Computed values

According to CCSD(T)//ωB97X-D3(BJ), gaseous Al(OEt)2 (name: diethoxoaluminium) (remark: not checked against measurements) has a vertical ionization potential of 7.91 eV, an adiabatic ionization energy (AIE) including structural rearrangement of the cation of 6.66 eV, an E(neutral) − E(anion) with both at the neutral equilibrium geometry of 1.11 eV, an adiabatic electron affinity of 1.58 eV and a VDE of the anion of 1.96 eV. At the ωB97M-V//ωB97X-D3(BJ) level, gaseous AlBrI (name: bromoiodoaluminium) (remark: not checked against measurements) shows a vertical ionization potential of 8.15 eV, an E(neutral) − E(anion) with both at the neutral equilibrium geometry of 2.03 eV, an adiabatic electron affinity of 2.68 eV and a VDE of the anion of 3.09 eV. At the CCSD(T)//ωB97X-D3(BJ) level, gaseous SiI(OMe) (name: iodo(methoxo)silicon) (remark: not checked against measurements) shows a vertical ionization potential of 9.01 eV, an adiabatic ionization potential of 8.69 eV, an E(neutral) − E(anion) with both at the neutral equilibrium geometry of 0.38 eV, an adiabatic electron affinity of 0.82 eV and a VDE of the anion of 1.21 eV. According to B2GP-PLYP-D3(BJ)//ωB97X-D3(BJ), gaseous GeCl2(NMe3) (name: dichloro(trimethylamine)germanium) (remark: not checked against measurements) has a vertical ionization potential of 8.77 eV, an adiabatic ionization potential of 8.13 eV, an adiabatic electron affinity EA_ad (anion fragments into a weakly bound complex) of 0.39 eV and a vertical detachment energy of the anion (weakly bound fragments) of 1.78 eV. At the ωB97M-V//ωB97X-D3(BJ) level, gaseous SbHF2 (name: difluorohydridoantimony) (remark: not checked against measurements) shows a vertical ionization potential of 10.89 eV, an adiabatic ionization energy (AIE) including structural rearrangement of the cation of 9.20 eV, an adiabatic electron affinity of 1.11 eV and a VDE of the anion of 2.87 eV. According to r2SCAN-D4//ωB97X-D3(BJ), gaseous InMe2(OCH2CF3) (name: dimethyl(2,2,2-trifluoroethoxo)indium) (remark: not checked against measurements) has a vertical ionization potential of 8.95 eV, an adiabatic ionization potential of 8.47 eV, an adiabatic electron affinity of 0.87 eV and a VDE of the anion of 1.81 eV. According to PBE0-D3(BJ)//ωB97X-D3(BJ), gaseous Al(NMe3) (name: (trimethylamine)aluminium) (remark: not checked against measurements) has a vertical ionization potential of 4.79 eV and an adiabatic ionization potential of 4.74 eV. According to B2GP-PLYP-D3(BJ)//ωB97X-D3(BJ), gaseous InMe (name: methylindium) (remark: not checked against measurements) has a vertical ionization potential of 7.51 eV and an adiabatic ionization potential of 7.32 eV. According to r2SCAN-D4//ωB97X-D3(BJ), gaseous SeH(NEtMe) (name: (ethylmethylamido)hydridoselenium) (remark: not checked against measurements) has a vertical ionization potential of 8.57 eV, an adiabatic electron affinity EA_ad (anion fragments into a weakly bound complex) of 0.77 eV and a vertical detachment energy of the anion (weakly bound fragments) of 2.56 eV. At the r2SCAN-D4//ωB97X-D3(BJ) level, gaseous Se(SMe)2 (name: bis(methanethiolato)selenium) (remark: not checked against measurements) shows a vertical ionization potential of 8.25 eV, an adiabatic ionization potential of 7.79 eV, an adiabatic electron affinity of 0.97 eV and a VDE of the anion of 2.01 eV. According to r2SCAN-D4//ωB97X-D3(BJ), gaseous IrH(PF3)3 (name: hydridotris(trifluorophosphine)iridium) (remark: not checked against measurements) has a vertical ionization potential of 8.88 eV, an adiabatic ionization potential of 8.34 eV, an E(neutral) − E(anion) with both at the neutral equilibrium geometry of 1.27 eV, an adiabatic electron affinity of 2.26 eV and a VDE of the anion of 3.24 eV. At the PBE0-D3(BJ)//ωB97X-D3(BJ) level, gaseous Ge(O)H (name: hydridooxogermanium) (remark: not checked against measurements) shows a vertical ionization potential of 9.85 eV, an adiabatic ionization energy (AIE) including structural rearrangement of the cation of 5.66 eV, an E(neutral) − E(anion) with both at the neutral equilibrium geometry of 1.89 eV, an adiabatic electron affinity of 2.07 eV and a VDE of the anion of 2.12 eV.